formula, case, method, "distance from the Fe atom to its nearest neighbour, O (charge 0) [Å]", displacement of the Fe atom from the lattice site (charge 0) [Å], "distance from the Fe atom to its nearest neighbour, O (charge -1) [Å]", displacement of the Fe atom from the lattice site (charge -1) [Å]
C-type scandium sesquioxide, "Fe_Sc defect, lattice site of multiplicity 8 and Wyckoff letter a, bonded to 6 O, bond lengths averaging 2.12 Å", HSE06, 2.06, 0.00, 2.15, 0.00